With HSE06 hybrid DFT, we obtain for PrAlH₆ (space group R3̄m, #166) a largest on-site spin moment of 1.894 μ_B.
Calculations on VHf₂TaSi₄ (space group Pmmm, #47) with DFT (PBEsol) yield a heat of formation of -0.39 eV/atom.
Calculations on Au2CuSb (space group P4/mmm) with HSE06 hybrid DFT (remark: doubtful: it includes the strain energy of another functional's geometry) yield a heat of formation of 0.07 eV/atom.
Calculations on Cu₂ZnGeS₄ (space group Ama2, #40) (-3% biaxial strain in the (001) plane, other dimensions held) with optB88-vdW yield a computed energy gap of 0.60 eV. In the lab, unstrained Cu2ZnGeS4 (phase not stated) shows a band gap of 2.04 eV.
With rev-vdW-DF2, we obtain for BiInOS₂ (space group P4/nmm, #129) (remark: without LO-TO splitting) a maximum zone-center phonon frequency (no LO-TO splitting) of 464 1/cm.
With MS-B86bl, we obtain for Ga₃Al₂N₄P (space group R3m, #160) (-1.2% uniaxial strain along [0001]) an average DOS within approximately ±0.2 eV of the Fermi level of 0.058 states/eV per atom.
With PET-OMAD-S (machine-learned potential), we obtain for YScNb3C4 (space group Cm) (+2.4% biaxial strain in the (001) plane) a volume per atom of 13.7 Å³/atom.
With PET-OMat-S (machine-learned potential), we obtain for Mg2Cd3S3Se2 (space group R3m) (remark: without LO-TO splitting) a maximum zone-center phonon frequency (no LO-TO splitting) of 347 1/cm.
Calculations on YSc₂InN (space group P4/mmm, #123) with r2SCAN meta-GGA yield an average DOS within approximately ±0.2 eV of the Fermi level of 0.474 states/eV per atom.
With r2SCAN meta-GGA, we obtain for ilmenite-type MgGeO3 (space group R-3) an orientationally averaged effective hole mass (harmonic average) of 1.935 m₀.
With r2SCAN+rVV10, we obtain for ordered Ge₀.₈₇₅Si₀.₁₂₅C (space group R3m, #160) (at 1 GPa) a volume per atom of 12.2 Å³/atom.
With SevenNet-0 (machine-learned potential), we obtain for Mn3SnGe2 (space group P6/mmm) a GH of 44.83 GPa, a Young's modulus (Voigt–Reuss–Hill average) of 118.5 GPa, an elastic modulus C11 of 162.1 GPa, an elastic modulus C12 of 70.27 GPa, an elastic modulus C13 of 88.24 GPa and an elastic modulus C33 of 180.8 GPa.
Calculations on PdNi₆ (space group R3̄m, #166) with EAM (force field) yield a volume per atom of 11.6 Å³/atom.
With rev-vdW-DF2, we obtain for SnC₂N₂O₂ (space group P1̄, #2) a computed energy gap of 3.05 eV.
With GLLB-SC, we obtain for Ba₃SSe₂ (space group P3̄m1, #164) (+1% biaxial strain in the (11-20) plane) a computed energy gap of 4.12 eV.
With r2SCAN meta-GGA, we obtain for CuMo8 (space group I4/mmm) a density ρ of 10.03 g/cc, a mean nearest-neighbor separation of 2.692 Å, an a of 9.352 Å, a unit cell dimension c of 3.147 Å and a mean Cu-site bond distance (CN = 8) of 2.714 Å.